Relaxed structures from a DFT study of the aqueous equilibrium [Sn(C2H6O7P2)(H2O)2] ⇌ [Sn(C2H6O7P2)(OH)(H2O)]⁻ + H⁺; ligand, in any protonation state: 1-hydroxyethane-1,1-diphosphonate

They can include metastable forms and fragments. Learned potentials proposed many of the starting structures.

A dissolved species (2 C, 11 H, 10 O, 2 P and 1 Sn atoms, charge -1, singlet), relaxed in B3LYP-D4 in a continuum of water:
26
pbc="F F F"
Sn -0.427 -0.16 3.009
O -1.528 0.277 -1.784
P -0.504 -0.946 -1.579
O -0.424 -1.726 -2.855
O -0.932 -1.746 -0.351
C 1.107 -0.098 -1.198
C 1.675 0.522 -2.474
O 2.043 -1.095 -0.751
P 0.941 1.199 0.14
O 0.914 0.346 1.455
O -0.412 1.898 -0.059
O 2.144 2.1 0.111
H 2.644 0.995 -2.263
H 0.994 1.287 -2.874
H 1.817 -0.252 -3.241
O 0.18 -2.372 1.993
O -2.179 -0.616 1.578
O -1.46 2.046 2.366
H -2.664 0.181 1.305
H -0.311 -3.121 2.369
H -1.077 2.787 2.861
H 1.821 -1.333 0.165
H -1.798 -1.035 0.733
H -0.13 -2.289 1.05
H -1.306 1.007 -1.127
H -1.128 2.143 1.424

A dissolved species (2 C, 9 H, 9 O, 2 P and 1 Sn atoms, charge -1, singlet), relaxed in B3LYP-D4 in a continuum of water:
23
pbc="F F F"
Sn -1.474 -0.54 -2
O -1.321 -1.095 0.061
P -0.917 -0.232 1.303
O -1.701 1.09 1.294
O -0.989 -1.025 2.576
C 0.858 0.241 0.975
C 1.738 -0.982 0.717
O 1.291 0.94 2.155
P 0.935 1.419 -0.45
O 0.223 0.76 -1.649
O 0.055 2.661 0.049
O 2.323 1.886 -0.732
H 2.795 -0.676 0.662
H 1.476 -1.473 -0.227
H 1.627 -1.708 1.536
O -2.814 1.323 -1.075
O 0.311 -2.422 -2.204
H -2.549 1.311 -0.108
H 0.265 -3.028 -1.445
H 2.244 1.109 2.085
H 0.117 -2.977 -2.977
H -3.759 1.107 -1.103
H -0.733 2.313 0.557

A dissolved species (2 C, 7 H, 8 O, 2 P and 1 Sn atoms, charge -1, singlet), relaxed in B3LYP-D4 in a continuum of water:
20
pbc="F F F"
Sn 2.433 -0.202 1.968
O 2.093 -1.009 -0.037
P 1.079 -0.56 -1.106
O 1.26 1.01 -1.305
O 1.168 -1.256 -2.418
C -0.624 -0.778 -0.398
C -1.669 -0.209 -1.364
O -0.761 -2.205 -0.268
P -0.873 -0.076 1.306
O -0.746 1.509 1.179
O -2.237 -0.447 1.775
O 0.291 -0.558 2.193
H -1.565 0.879 -1.464
H -2.68 -0.429 -0.991
H -1.554 -0.669 -2.356
O 1.862 1.702 1.129
H 1.565 1.46 -0.453
H -1.674 -2.406 -0.007
H 0.22 1.798 1.199
H 2.413 2.446 1.416

A dissolved species (2 C, 9 H, 9 O, 2 P and 1 Sn atoms, charge -1, singlet), relaxed in B3LYP-D4 in a continuum of water:
23
pbc="F F F"
Sn -2.511 -0.162 -0.38
O -0.814 -1.381 0.294
P 0.694 -1.142 0.104
O 0.94 -0.797 -1.436
O 1.59 -2.262 0.505
C 1.146 0.399 1.042
C 1.15 0.075 2.538
O 2.487 0.768 0.683
P 0.034 1.865 0.751
O -1.417 1.385 0.86
O 0.295 2.294 -0.769
O 0.443 2.985 1.646
H 1.467 0.956 3.113
H 1.847 -0.75 2.743
H 0.147 -0.222 2.875
O -2.534 -2.19 -2.167
O -1.217 0.555 -1.957
H -1.638 0.577 -2.83
H -2.893 -2.998 -1.765
H 2.516 0.997 -0.261
H -1.606 -2.406 -2.357
H 0.154 -0.299 -1.833
H -0.279 1.753 -1.4

A dissolved species with 12 outer waters (2 C, 33 H, 21 O, 2 P and 1 Sn atoms, charge -1, singlet), relaxed in B3LYP-D4 in a continuum of water:
59
pbc="F F F"
Sn -3.083 0.305 -0.613
O -1.404 -0.812 0.333
P 0.101 -0.48 0.316
O 0.508 -0.16 -1.182
O 1.005 -1.55 0.847
C 0.325 1.068 1.315
C -0.058 0.747 2.767
O 1.699 1.446 1.316
P -0.729 2.493 0.748
O -2.176 1.992 0.72
O -0.318 2.843 -0.754
O -0.426 3.685 1.604
H 0.088 1.638 3.394
H 0.588 -0.057 3.147
H -1.104 0.426 2.845
O -3.041 -1.807 -2.279
O -1.629 1.025 -2.017
H -1.845 0.783 -2.945
H -2.544 -2.601 -1.944
H 1.992 1.831 0.448
H -3.96 -2.106 -2.366
H -0.263 0.284 -1.678
H -0.816 2.266 -1.421
O 3.835 0.472 -2.045
H 3.701 -0.287 -1.419
H 3.465 0.17 -2.888
O -3.679 1.927 3.03
H -4.543 2.301 2.801
H -3.17 1.933 2.185
O -1.891 3.926 3.976
H -1.324 3.895 3.174
H -2.58 3.256 3.777
O 3.333 -4.052 -1.511
H 3.244 -3.953 -2.47
H 2.404 -4.125 -1.17
O 2.54 2.603 -0.963
H 1.636 2.671 -1.32
H 2.981 1.851 -1.435
O 2.056 4.845 0.905
H 2.394 4.165 0.295
H 1.188 4.484 1.191
O 4.007 0.041 2.065
H 4.082 -0.596 1.329
H 3.158 0.498 1.878
O -1.754 -3.96 -1.219
H -2.06 -3.82 -0.284
H -2.138 -4.804 -1.499
O -2.342 -3.186 1.311
H -3.28 -3.073 1.529
H -2.024 -2.285 1.068
O 0.91 -4.077 -0.283
H 0.926 -3.19 0.144
H 0.034 -4.113 -0.723
O 3.535 -1.569 -0.265
H 3.597 -2.438 -0.727
H 2.624 -1.562 0.109
O -2.223 -0.266 -4.43
H -2.547 -0.929 -3.778
H -3.006 -0.012 -4.941

A dissolved species with 12 outer waters (2 C, 31 H, 20 O, 2 P and 1 Sn atoms, charge -1, singlet), relaxed in B3LYP-D4 in a continuum of water:
56
pbc="F F F"
Sn 2.088 -0.524 3.304
O 2.153 -1.223 1.23
P 1.529 -0.605 -0.028
O 2.022 0.906 -0.112
O 1.848 -1.306 -1.31
C -0.31 -0.57 0.209
C -0.996 0.11 -0.978
O -0.647 -1.962 0.275
P -0.856 0.222 1.803
O -0.388 1.74 1.777
O -2.346 0.154 1.909
O -0.093 -0.472 2.948
H -0.722 1.171 -1.042
H -2.087 0.038 -0.869
H -0.705 -0.388 -1.912
O 2.082 1.451 2.419
H 2.182 1.294 0.811
H -1.623 -2.092 0.417
H 0.578 1.835 2.087
H 2.633 2.102 2.882
O -0.028 1.837 -3.985
H 0.175 2.237 -4.844
H 0.432 0.955 -3.997
O 1.282 -0.538 -3.921
H 2.195 -0.339 -4.231
H 1.404 -0.794 -2.979
O 1.312 3.014 -1.883
H 0.837 2.621 -2.656
H 1.596 2.245 -1.35
O -0.678 3.835 -0.155
H -0.637 3.128 0.518
H 0.031 3.589 -0.799
O 3.952 -0.023 -4.567
H 4.242 -0.393 -3.695
H 4.137 0.926 -4.512
O 4.472 -1.225 -2.158
H 4.955 -0.682 -1.517
H 3.55 -1.268 -1.809
O -4.249 1.348 0.343
H -4.877 1.738 0.969
H -3.549 0.941 0.908
O 0.286 -3.867 2.048
H 0.076 -3.15 1.405
H 0.576 -4.614 1.504
O -2.273 -3.858 3.149
H -2.124 -3.153 3.821
H -1.375 -3.998 2.769
O -3.23 -2.344 1.034
H -2.977 -2.928 1.792
H -3.168 -1.44 1.407
O -3.131 3.269 -1.371
H -2.261 3.484 -0.964
H -3.525 2.601 -0.768
O -1.648 -1.743 4.862
H -1.062 -1.269 4.229
H -1.062 -2.024 5.581
